{"formula": "CH3CHCH adsorbate on NbSi2(10-12), Si-terminated", "xc": "r²SCAN+rVV10//rev-vdW-DF2", "remark": "the same calculation in rev-vdW-DF2 missed its lab check", "E_form using CH4 gas and H2 gas as references [eV]": 2.20}
{"formula": "single Rh adatom on H/Ru(0001) (θ_H = 1 ML in fcc hollows)", "xc": "transition-state theory on rev-vdW-DF2", "remark": "the same calculation in r2SCAN+rVV10 missed its lab check on barriers; it has partly or wholly broken a bond of the surface; the prefactor is assumed, and may be tenfold off", "per-path rate constant for hopping in the lowest-barrier direction at 25 °C [s⁻¹]": 920000, "per-path rate constant for hopping in the lowest-barrier direction at 100 °C [s⁻¹]": 2.7e+07, "per-path rate constant for hopping in the lowest-barrier direction at 250 °C [s⁻¹]": 1.4e+09, "per-path rate constant for hopping in the lowest-barrier direction at 400 °C [s⁻¹]": 1.3e+10}
{"formula": "Rh (metallic rhodium)", "sg": "No. 225", "case": "under uniaxial strain perpendicular to (100), in-plane lattice parameters fixed", "xc": "DFT (PBEsol)", "remark": "past the first instability in r2SCAN", "tensile stress (true) at 12% extension [GPa]": 37.4, "tensile stress (true) at 15% extension [GPa]": 41.5, "tensile stress (true) at 18% extension [GPa]": 43.9, "tensile stress (true) at 21% extension [GPa]": 45.0, "tensile stress (true) at 24% extension [GPa]": 45.4, "tensile stress (true) at 27% extension [GPa]": 45.3}
{"formula": "the aqueous cleavage of the Si-Ge bond of SiH(GeH3)(SiH3)-GeH3 (a cluster model of SiGe) by HF", "case": "3 further explicit waters, etchant at 1 mol/L, an alternative to the lowest path found, associative path", "xc": "ωB97M-V/SMD//B3LYP-D4", "remark": "this method missed its lab check; ωB97M-V's barriers for Ge and SiGe are far above those from measured etch rates", "maximum Gibbs energy rise from the reactants or any minimum to a later transition state at 25 °C [kJ/mol]": 105.2}
{"formula": "ZnInGaO4 (indium gallium zinc oxide)", "sg": "No. 160", "case": "Au_Zn, modeled as ordered, q = +1 defects at 1E20/cm³, no phonon scattering by electrons or holes", "xc": "HSE06 (partly with r²SCAN force constants) + T-matrix and Boltzmann transport", "remark": "the same calculation in r2SCAN missed its lab check on dopants that give free carriers; the defect's scattering is probably a little low; the real, disordered material conducts heat much less well", "mean phonon-defect scattering rate at 0.5 THz (force-constant perturbation only) [ns⁻¹]": 0.026, "mean phonon-defect scattering rate at 1 THz (force-constant perturbation only) [ns⁻¹]": 0.42, "mean phonon-defect scattering rate at 1.5 THz (force-constant perturbation only) [ns⁻¹]": 2.5, "mean phonon-defect scattering rate at 2 THz (force-constant perturbation only) [ns⁻¹]": 10, "mean phonon-defect scattering rate at 3 THz (force-constant perturbation only) [ns⁻¹]": 63, "mean phonon-defect scattering rate at 4 THz (force-constant perturbation only) [ns⁻¹]": 51}
{"formula": "β-silicon nitride", "case": "N_i, charge +2, spin 1/2, about Cs symmetry, nucleus: N with 3 Si at 1.67 to 1.73 Å, 3.67 Å from the atom with the most spin", "xc": "DD-PBE0 on HSE06 geometries", "¹⁴N isotropic hyperfine coupling constant [MHz]": 3.90, "¹⁴N anisotropic hyperfine constant b (A∥ = a + 2b) [MHz]": 1.34, "C_Q(¹⁴N) [MHz]": -2.15, "net spin within the atom's Voronoi cell [electrons]": 0.022}
{"formula": "clean W(110)", "case": "C atom (bonded to 2 H, O and C) of intact adsorbed BuOH, 0.88 nm⁻² coverage", "xc": "RPBE ΔSCF on r²SCAN+rVV10 geometries", "remark": "its lab check passed, but had no case like this", "carbon 1s electron binding energy below the Fermi level after calibration against a single experimental peak [eV]": 286.63}
{"formula": "MoCl5(ads) on a-HfO2, OH site density 6.7 /nm²", "case": "adsorbed without dissociation, 0.84/nm²", "xc": "r²SCAN+rVV10", "remark": "one small patch, and a learned potential made the glass; a bond of the surface opens", "net Bader charge of the adsorbate [e]": -0.57, "ΔE_vac on adsorption [eV]": 0.88, "absolute net spin population of the adsorbate from Hirshfeld analysis [μB]": 1.03}
{"formula": "an adlayer of atomic B on Co(0001)", "case": "0.85 nm² cell", "xc": "rev-vdW-DF2", "work function at a coverage of 1.2 per nm² [eV]": 5.28, "layer-averaged Bader charge of the adsorbates at a surface density of 1.2 nm⁻² [e]": -0.08}
{"formula": "α-cristobalite SiO2(101) with 2.4 OSiMe3 and 2.4 OH per nm²", "case": "O atom (in O3; bonded to O, and to C of the surface; accepting an H bond from O) of reacted O3 (turned into CH3O3 (with CH3 from the slab, on Si)), coverage 0.61 per nm²", "xc": "r²SCAN on r²SCAN+rVV10 geometries", "remark": "one of several forms of this termination; other products may be lower; less sure, as electrons probably drifted into a level that the hole pulls down", "Bader charge of O with the core hole (hole charge included) [e]": -0.32, "Bader electrons gained by the adsorbate upon core-hole creation (overestimates the charge transfer)": 0.36}
{"formula": "the Mo vacancy on bcc Mo(111)", "case": "in a larger cell of 135 sites, ideal cut", "xc": "RPBE", "remark": "the same calculation in r2SCAN missed its lab check on pure metals' adatoms; this ideal face wouldn't be stable in equilibrium", "barrier height for migration [eV]": 1.50}
{"formula": "sapphire (aluminium oxide)", "case": "Ni_i, lowest formation energy configuration for each q", "xc": "r2SCAN meta-GGA", "remark": "not checked against measurements", "lowest principal elastic dipole moment at charge 0 (positive sign: defect expands the lattice) [eV]": 16.9, "intermediate eigenvalue of the elastic dipole tensor in charge state 0 (positive for lattice expansion) [eV]": 18.3, "highest principal component of the elastic dipole tensor, P_max (charge state 0, positive for expansion of the host) [eV]": 24.6}
{"formula": "a free-standing (001) film of 4 cation layers cut from polar orthorhombic (Pca21) ZrO2", "case": "polar axis c, in-plane lattice relaxed, with areas as cut, bare, faces named by its polarization as cut", "xc": "r²SCAN+rVV10", "remark": "not checked against measurements; the film left that phase as it relaxed, and what it became depends on the search", "mean cation–O bond length for 2-coordinate O on the positively polarized surface [Å]": 1.98, "average net atomic charge (Bader) of oxygen with 2 cation neighbors at the polarization's positive face [e]": -1.24, "mean cation–O bond length for 4-coordinate O on the positively polarized surface [Å]": 2.23, "average net atomic charge (Bader) of oxygen with 4 cation neighbors at the polarization's positive face [e]": -1.38}
{"formula": "Si-substitutional In in freestanding ML MoSi2N4", "xc": "dielectric-dependent range-separated hybrid r²SCAN", "thermodynamically stable charge state with the Fermi level at mid-gap [e]": -1, "largest stable q (signed) [e]": 0.00, "lowest stable charge state [e]": -1}
{"formula": "alpha-gallia", "sg": "No. 167", "case": "Ag_Ga, Δμ_i = 0 for all elements, relative to the elemental phases", "xc": "r²SCAN with HSE06 band edges", "remark": "not checked against measurements", "defect formation enthalpy with the Fermi energy at midgap [eV]": 6.25, "equilibrium charge state for a mid-gap Fermi level [e]": 0.00}
{"formula": "amorphous SiOCN with 11 at.% H (Si40O40N18C10H14 model)", "case": "reaction Si-O + NH3 → Si-NH2 + H-O of one molecule with one Si-O bond, at the TS for cleavage of one typical Si–O bond (length 1.64 Å, Si–O–Si angle 114°, Si center bound to 4 O, departing O to 2 Si)", "xc": "r²SCAN+rVV10", "remark": "the glass is a bond-switching model; the search may have missed a lower form", "ν_imag (rest of the glass frozen) [1/cm]": 402, "internuclear distance r between the attacked silicon and the leaving oxygen [Å]": 2.56, "distance between the attacked Si and the N of the molecule [Å]": 1.80, "N–H distance (N from the molecule, H the transferred atom) [Å]": 1.26, "distance between the leaving-group oxygen and the transferring hydrogen [Å]": 1.15}